compound	system	method	remark	result
sphalerite-structure AlN:(Mg,Sn) with 25 at.% Mg and 25 at.% Sn relative to all cations	fully relaxed Al24Mg12Sn12N48 supercell, one special quasi-random structure	HSE06 on r2SCAN+rVV10 geometries	this method missed its lab check	calculated Eg (counting any defect levels) 2.15 eV
RP Ba3Hf2O7	(001) film strained biaxially by -2%, Ccce symmetry	DD-PBE0 on r2SCAN+rVV10 geometries	not checked against measurements; its symmetry isn't settled	calculated Eg 5.65 eV
polar orthorhombic (Pca21) HfO2 with Y on 6.25% of the cation sites and compensating vacancies on 1.56% of the O sites	(111) film at +1% biaxial strain, one quasi-random Hf30Y2O63 cell, uniform polarization reversal with the polar and spacer layers swapping roles	HSE06 on r2SCAN+rVV10 geometries	another path to the same state is lower	calculated Eg (at the transition state) 5.18 eV
antipolar orthorhombic (Pbca) ZrO2 with Al on 12.5% of the cation sites and compensating vacancies on 3.12% of the O sites, with the dopants clustered on neighbouring sites	unstrained Zr28Al4O62 supercell	r2SCAN meta-GGA	not checked against measurements	calculated Eg (counting any defect levels) 4.09 eV